First-principles data

We ran PBEsol on W_Sc in Sc-Pd-Al compound Sc2Pd5Al (space group Pbam) (1 of 8 replaced) and found that its density of states within about 0.4 eV of the Fermi level is 0.661 states/eV per atom.
When B_i^{×} in HfTiGe (hafnium titanium germanide) (space group I4/mmm) (30 atoms per supercell) is calculated with HSE06, the density of states within about 0.4 eV of the Fermi level is 0.522 states/eV per atom.
We ran SOGGA11 on a neutral Mg-on-Au antisite (site 1 of 2) in Mg2Sc2Au2AgZn (space group P-4m2) (32-atom cell) and found that its density of states within about 0.4 eV of the Fermi level is 0.512 states/eV per atom.
We ran r²SCAN+SOC on Ni_Cu (next to 10 Cu and 2 Ir) in Ir-Cu compound IrCu7 (space group Fm-3m) (1 of 28 replaced) and found that its density of states within about 0.4 eV of the Fermi level is 0.521 states/eV per atom.